At the DFT-PBE level, ZrTi3N4 (Pm-3m) shows a DOS within ~0.2 eV of E_F of 0.417 states/eV per atom. At the DFT-PBEsol level, Al1 Cu1 Nb2 (Pmmm, orthorhombic) (+2% biaxial strain parallel to (001)) shows a DOS within ~0.2 eV of E_F of 0.685 states/eV per atom, an average band velocity magnitude at E_F of 3.722 10⁵ m/s and an average in-plane stress (tensile positive) of 4.499 GPa.